Formula, Space group, Case, Functional, Remark, Result, experiment
Sr3Pt2Zn, Pnma, "neutral Pt vacancy, Pt-rich", r2SCAN, -, energy of formation 1.95 eV, -
CaSmGa(11-24) slab, P63/mmc, -, r2SCAN, -, r2SCAN energy change on adsorption of NH3 without dissociation -0.88 eV, -
LiAlSi2O6, C2/c, -, r2SCAN, -, "theoretical smallest direct band-gap energy Eg,dir 6.56 eV", -
TiCu2, Cmcm, -, r2SCAN, -, total magnetic moment per atom 0.00 μ_B/atom, -
MgNiSnO4, Imma, -, r2SCAN, -, maximum local magnetic moment 1.65 μB; magnetization 0.00 T; energy advantage of parallel spin alignment over the best alternative arrangement -5 meV per magnetic atom, -
Ca3Mn2O7(1 0 0) slab, Cmc21, -, "HSE06, as a correction to r²SCAN+U+rVV10", -, HSE06 depth of the valence band maximum below the vacuum level 5.06 eV; HSE06 electron affinity of the most stable surface 2.35 eV, -
BaZn2O3, Cmc21, -, HSE06, -, "theoretical smallest direct band-gap energy Eg,dir 3.54 eV; D_calc 5.81 g cm⁻³; ΔE vs. competing phases 9 meV atom⁻¹", -
MgZrN2, I41/amd, -, HSE06, -, "theoretical smallest direct band-gap energy Eg,dir 1.58 eV; theoretical band gap with SOC 1.56 eV", -
Nd5AgSe8, I-4, (112) surface, r²SCAN+rVV10, -, specific surface energy 0.78 J/m^2, -
Ta2AuAl3(10-10) slab, P63/mmc, -, r2SCAN, -, electron work function 4.60 eV, -
Sc2Au, Pnma, -, r2SCAN, -, heat of formation -0.71 eV per atom, -
HfRh3C, Pm-3m, (111) surface, r²SCAN+rVV10, -, electron work function 4.75 eV, -
Ta3W(1 1 2) slab, Immm, -, r2SCAN, -, specific surface energy 2.81 J/m^2, -
Ho4BiS2, Cmcm, -, r2SCAN, -, shear modulus μ 40 GPa; elastic modulus (E) 104 GPa, -
Cu2GeTe2Se, Imm2, -, r2SCAN, -, shear modulus μ 25 GPa; elastic modulus (E) 67 GPa, -
realgar (As4S4), P21/c, C atom occupying a S lattice site (C_S), "the study of a defect (r²SCAN+rVV10, against HSE06's band edges)", -, "E_form (mid-gap Fermi level, growth conditions favoring the defect) 2.94 eV", -
CsPrHgTe3, Cmcm, -, r²SCAN+rVV10, -, heat of formation -1.21 eV per atom, -
wurtzite GaN, -, -, HSE06+D3, -, theoretical bandgap energy 3.37 eV, band gap = 3.39 eV (300 K)
Pb3FeSn12Te16(11-20) slab, R3m, -, r²SCAN+rVV10, -, specific surface energy 0.46 J/m^2, -
Y3Ag3Ga8(0 1 2) slab, Immm, -, r2SCAN, -, specific surface energy 1.06 J/m^2, -
tetragonal scheelite BiVO4, I41/a, (101) surface, r2SCAN, -, ionization energy 6.29 eV, -
KMgP, P4/nmm, "(100) surface, against: water", "HSE06, as a correction to r²SCAN+rVV10", about 0.5 eV less on a face of like energy, HSE06 depth of the valence band maximum below the vacuum level 3.97 eV; EA (HSE06) 1.08 eV, -
Cs2HgTe, Fm-3m, -, r²SCAN+rVV10, -, theoretical bandgap energy 2.08 eV, -
NbMo4, C2/m, -, r2SCAN, -, hydrogen adsorption energy calculated with the r²SCAN functional -1.00 eV; OH adsorption energy (r2SCAN) -2.259 eV; r2SCAN adsorption energy of H relative to that of OH 1.26 eV, -
NiIrO4, Cmmm, face: (3 1 1), "a learned potential, on slabs that it relaxed and DFT didn't", -, "weighted surface energy ⟨γ⟩ from the Wulff construction (slabs optimised with an ML potential, not with DFT) 1.333 J/m^2; area fraction of the dominant facet family in the Wulff shape (MLIP-relaxed slabs, no DFT relaxation) 40 %; flatness of the Wulff construction from slabs optimized with a machine-learned interatomic potential and not with DFT 1.5; equilibrium crystal shape (ECS) elongation from MLFF-relaxed slabs without DFT relaxation 1.1; equilibrium morphology sphericity (slabs optimised by ML potential, not by DFT) 0.88; area fraction of {311} facets in the Wulff shape (MLIP-relaxed slabs, no DFT relaxation) 23 %", -
α-WB, -, isolated Cu impurity, r2SCAN, -, solution energy of Cu 1.22 eV; heat of solution of copper at its solubility limit 1.22 eV; change in crystal volume on incorporating a single copper impurity -1.8 Å3; enthalpy of solution at saturation relative to that from the pure element 0.00 eV, -
ScZr7, Immm, -, r2SCAN, -, cell volume per atom 23.5 A^3/atom, -
Fe3Ga2AlSi3, Cmcm, without spin polarization, r2SCAN, -, heat of formation -0.17 eV per atom, -
RbZnAs, P-6m2, -, an optimally tuned hybrid (PBE-based), -, SR exact-exchange weight from optimal tuning 28.1 %; Wannier function spread (tuning orbital) 4.09 Å², -
ordered Cu2Se2.5S0.5, Pmmn, -, r2SCAN, -, heat of formation -0.11 eV per atom, -
Hf24Zr8N, C2, without spin polarization, r2SCAN, -, heat of formation -0.12 eV per atom, -
Cd4TeSe3, P-43m, -, r2SCAN, -, electronic contribution to the dielectric constant from r2SCAN 6.86, -